Calculated properties

At the r2SCAN+rVV10 level, a gain peak (mostly the C-H stretch of CH bonded to two C and Ru; the higher in wavenumber of 2 such) in the infrared difference spectrum (after less before, reacting groups only, field normal to the surface, 20 cm-1 line width) of the step O-H* + Ru(EtCp)(dmpd) → O-Ru(EtCp)* + Hdmpd (dmpd = 2,4-dimethylpentadienyl) on hydroxylated monoclinic HfO2(-111), with 2.3 terminal OH and 2.3 bridging OH per nm² (1.3 nm² cell) (remark: such values missed their lab check in r2SCAN+rVV10; the product may have lower forms) shows a harmonic normal-mode frequency of 3220 1/cm.
At the rev-vdW-DF2 level, the band of the rock of CH3 bonded to Si (the higher in wavenumber of 2 such; one mode per cell) at the reacting site after the step SiMe3* → SiMe2* + Me* (earlier: SiMe3(NMe2) dissociates at its bond to NMe2) on clean Ru(0001) surface (supercell cross-section 1.0 nm²) (remark: such values missed their lab check in r2SCAN+rVV10; the product may have lower forms) shows a harmonic normal-mode frequency of 810 1/cm.
According to rev-vdW-DF2, the band of the bend of OH bonded to Hf and Zr (the higher in wavenumber of 2 such; one mode per cell) at the reacting site after the step O-H* + HfCl4 → O-HfCl3* + HCl on hydroxylated m-ZrO2(-111) (4.5 μ-OH per nm²) (supercell cross-section 1.3 nm²) (remark: such values missed their lab check in r2SCAN+rVV10; the product may have lower forms) has a harmonic normal-mode frequency of 754 1/cm.
At the r2SCAN+rVV10 level, the band of the Si-O stretch of OH bonded to Si (mixed with the bend of OH bonded to Si; motion of the slab's own bonds; the higher in wavenumber of 2 such; 2 modes per cell) at the reacting site after the step O-Ru(C5H5)* + H2O + H2O → O-Ru(OH)* + CpH + H2O (earlier: RuCp2 binds at O-H and loses Cp as CpH) on α-cristobalite SiO2(101) with 4.9 single silanols per nm² (1.6 nm² cell) (remark: such values missed their lab check in r2SCAN+rVV10; the product may have lower forms) shows an intensity-weighted average harmonic wavenumber of 943 1/cm and a harmonic wavenumber ν̃ of the deuterated analogue (D instead of H) of 939 1/cm.
At the r²SCAN level, a H interstitial defect in cubic BAs (charge 0, C3v symmetry, local vibrational mode: the highest of 4, mainly a stretch of B-H) (remark: rough, as the stretch pulls hard on its neighbours) shows a mode frequency (harmonic) of 2355 1/cm, a harmonic wavenumber for a supercell of 64 lattice sites with single-k-point sampling of 2334 1/cm, a harmonic frequency with the defect's H replaced by D of 1706 1/cm and an ω_harm (¹¹B → ¹⁰B at one B site 1.21 Å from the defect H) of 2360 1/cm.
At the r²SCAN level, a pair made of Ga-site B and Ga-site Li in wurtzite GaN in P63mc, #186 (charge -2, C1 symmetry, local vibrational mode: the 7th highest of 8 found about its light atoms, in a phonon gap) (remark: its lab check passed, but had no case like this; further local modes may be missing) shows a mode frequency (harmonic) of 466 1/cm and a harmonic LVM frequency for ¹⁰B instead of ¹¹B at the defect B site of 469 1/cm.
At the r²SCAN level, a pair made of Si-site Mg and C-site O in 4H-SiC (4H polytype, charge -1, Cs symmetry, local vibrational mode: the only one, in a phonon gap) (remark: its lab check passed, but had no case like this) shows a mode frequency (harmonic) of 657 1/cm.
According to rev-vdW-DF2, the band of the rock of CH3 bonded to Sn (the higher in wavenumber of 2 such; 2 modes per cell) at the reacting site after the step O-SnMe3* + H2O → O-SnMe2(OH)* + CH4 (earlier: SnMe4 binds at O-H and loses Me as CH4) on amorphous InGaZnO4 with 6.9 OH per nm² (1.2 nm² cell) (remark: such values missed their lab check in r2SCAN+rVV10; one small patch, and a learned potential made the glass; the product may have lower forms) has an intensity-weighted average harmonic wavenumber of 795 1/cm.
At the r2SCAN+rVV10 level, the band of the bend of OH bonded to Si (mixed with the Si-O stretch of OH bonded to Si; motion of the slab's own bonds; 4 modes per cell) on Si(100)-(2×1), with one OH and one H on each dimer, and every OH on the same side of the row (1.2 nm² cell) shows an intensity-weighted average harmonic wavenumber of 915 1/cm and a harmonic wavenumber ν̃ of the deuterated analogue (D instead of H) of 669 1/cm.
At the r2SCAN+rVV10 level, the band of the bend of OH bonded to two Al (the 2nd highest in wavenumber of 3 such; one mode per cell) at the reacting site before the step Ru(dmbd)(CO)3 → Ru(dmbd)(CO)2* + CO (dmbd = 2,3-dimethylbutadiene) on hydroxylated alpha-Al2O3 (0001) carrying 15.3 × 10¹⁴ bridging OH/cm² (supercell cross-section 1.4 nm²) (remark: such values missed their lab check in r2SCAN+rVV10; less sure, as it couples to atoms that were held) shows a harmonic normal-mode frequency of 811 1/cm and a harmonic wavenumber ν̃ of the deuterated analogue (D instead of H) of 640 1/cm.
According to rev-vdW-DF2, the band of the symmetric Rh-N stretch of N bonded to two C and two Rh (mixed with the motion of the slab's own bonds; one mode per cell) at the reacting site after the step SiMe3(NMe2) → SiMe3* + NMe2* on clean Rh(111) surface (supercell cross-section 1.0 nm²) (remark: such values missed their lab check in r2SCAN+rVV10; the product may have lower forms) has a harmonic normal-mode frequency of 305 1/cm.
According to r²SCAN, N on O's site next to Ti on In's site in bixbyite In2O3 in Ia-3 (charge +3, C1 symmetry, further mode above the host's phonon bands: the highest of 2, largest on an O with 4 In as neighbours) has a mode frequency (harmonic) of 648 1/cm.
At the RPBE level, a pair made of a substitutional Sn impurity and a Li interstitial defect in Ge-I (at the measured lattice, charge +1, C2v symmetry, local vibrational mode: the 3rd highest of 3) shows a harmonic wavenumber for a supercell of 64 lattice sites with single-k-point sampling of 347 1/cm.
At the r2SCAN+rVV10 level, the band of the scissor of NH2 bonded to Si (one mode per cell) at the reacting site before the step N-H* + B2H6 → N-B2H5* + H2 on β-Si3N4(0001) with 6.0 NH2 and 6.0 NH per nm² (1.5 nm² cell) (remark: such values missed their lab check in r2SCAN+rVV10) shows a harmonic normal-mode frequency of 1528 1/cm and a harmonic wavenumber ν̃ of the deuterated analogue (D instead of H) of 1146 1/cm.
At the PBEsol at r2SCAN's lattice level, a pair made of Y-site Al and Y-site Si in cubic Y2O3 in Ia-3, #206 (charge +1, C1 symmetry, local vibrational mode: the 2nd highest of 5, mainly a stretch of O-Si) (remark: its lab check passed, but had no case like this) shows a mode frequency (harmonic) of 752 1/cm.
According to rev-vdW-DF2, the band of the rock of CH3 bonded to C (mixed with the twist of CH2 bonded to C and Zn; the 5th highest in wavenumber of 5 such; one mode per cell) at the reacting site after the step ZnEt2 → ZnEt* + Et* on bare Mo(110) (1.1 nm² cell) (remark: such values missed their lab check in r2SCAN+rVV10; the product may have lower forms) has a harmonic normal-mode frequency of 876 1/cm.
At the PBEsol level, the band of the O-H stretch of weakly hydrogen-bonded OH bonded to Al (4 modes per cell) at the reacting site before the step O-H* + MoO2Cl2 → O-MoO2Cl* + HCl on AlN(10-10) with OH and H coadsorbed one per site on all first-layer Al and N atoms respectively (supercell cross-section 0.9 nm²) shows an intensity-weighted average harmonic wavenumber of 3617 1/cm.